formula & system & method & remark & result \\
\hline
Sc single atom on defective free-standing 1H-WS$_{2}$ monolayer with one missing W atom & at the relaxed adatom position & r2SCAN+rVV10 & - & Bader charge of Sc 1.69 e; local magnetic moment on the Sc atom from Hirshfeld partitioning 0.08 Bohr magnetons; total spin moment of the cell 1 Bohr magnetons; shortest Sc-S distance 2.51 Å; shortest Sc-W distance 3.24 Å \\
Ru(0001) with a quarter monolayer of atomic oxygen adsorbed at hcp hollows in a (2×2) arrangement & surface Ru atom (bonded to 9 Ru, and to 2 O of the adsorbate; 1.3 Å below the adsorbate-free surface's top heavy atom) beside intact adsorbed RuO4, surface concentration Γ = 0.99 nm⁻² & r2SCAN on r2SCAN+rVV10 geometries & partly dissociated, with a bond stretched by over 18%; at best metastable, as a reacted form is lower & ground-state Bader charge of Ru 0.33 e; final-state Bader charge of Ru, including the core-hole charge 0.00 e \\